Simulation summary

H-passivated InN(000-1), reaction GaH(g) → GaH* (adsorption of a growth species), 0.75 ML H coverage, 1.30 nm² surface cell by RPBE//r2SCAN+rVV10 (remark: not checked against measurements) → ΔE_ads (negative when energetically favorable) -0.90 eV